Calculated properties

We ran RPBE//rev-vdW-DF2 on IrO(chd) adsorbed on Ir(211) (chd: 1,3-cyclohexadiene) (remark: the same calculation in rev-vdW-DF2 missed its lab check) and found that its formation energy ΔE_f with respect to solid iridium and gaseous CH4, H2O and H2 is 7.03 eV. When nitrogen adatom on fluorine-precovered ruthenium (0001) (11.8 × 10¹⁴ F atoms/cm²) (1.02 nm² of surface per periodic cell) is calculated with RPBE//rev-vdW-DF2 (remark: the same calculation in rev-vdW-DF2 missed its lab check on clean surfaces), the formation energy referenced to gas-phase NH3 and H2 is 1.05 eV and the shift in adsorption energy vs. the clean surface (positive if weaker) is 0.99 eV.